When beta-CuCNS in P6<sub>3</sub>mc, #186 (-4.5% uniaxial strain along [11-20], other dimensions held) is calculated with mBEEF (remark: doubtful), the electron effective mass m* is 0.84 m_e.
We ran PBEsol on NaAgSe in Cmme (on the lattice of NaAgS) and found that its electron effective mass m* is 0.29 m_e.